Calculated properties

| formula | space group | case | functional | remark | result |
|---|---|---|---|---|---|
| TaWRu | Amm2, #38 | - | SG4 | doubtful: it includes the strain energy of another functional's geometry | formation energy from the elements -0.04 eV atom⁻¹ |
| LiCuSc₂Se₄ | I4̄2m, #121 | - | LDA | - | volume per atom 23.6 Å³ per atom |
| Pt₇Ni₂ | P3̄1m, #162 | - | MEAM (force field) | - | c44 61.55 GPa; Poisson's ratio (Hill) 0.381; polycrystalline longitudinal elastic wave velocity v_l 4.312 km s⁻¹; transverse sound velocity v_t of the polycrystalline aggregate 1.893 km s⁻¹; Debye temperature from elastic wave velocities 262.6 K |
| ZrCuIn | F4̄3m, #216 | constrained to the ZrAuIn lattice | HSE06 | - | calculated E_gap 0.00 eV |
| ScCo2ZnGe2 | P-3m1 | - | LDA | - | density of states within about 0.2 eV of the Fermi energy 0.578 states/eV per atom |
| NbW₂Mo₉ | Immm, #71 | ε_biax = +1.5% in the (010) plane | PET-OMat-S (machine-learned potential) | without LO-TO splitting | highest-frequency Γ mode without LO–TO splitting 252 1/cm |
| SrMgZn₂Si₂ | P3̄m1, #164 | - | PET-OMat-S (machine-learned potential) | - | formation energy from the elements -0.24 eV atom⁻¹ |
| ZrWNb₂N₄ | P3m1, #156 | - | MACE-MPA-0 (machine-learned potential) | without LO-TO splitting | highest-frequency Γ mode without LO–TO splitting 578 1/cm |
| Li6OTe2 | P-3m1 | - | PBEsol+D4 | - | volume per atom 15.7 Å³ per atom |
| NbAuAl | I4mm, #107 | - | WC | - | density of states within about 0.2 eV of the Fermi energy 0.586 states/eV per atom; ⟨v_F⟩ 3.665 10⁵ m/s; structural energy difference relative to the P63/mmc form -5.04 meV atom⁻¹ |
| TaV₂C₃ | P6̄m2, #187 | - | PBEsol+SOC | - | net spin moment 0.19 μB/atom |
| V₂Pd₃ | I4/mmm, #139 | - | r2SCAN+rVV10 | doubtful: it includes the strain energy of another functional's geometry | formation energy from the elements -0.23 eV atom⁻¹ |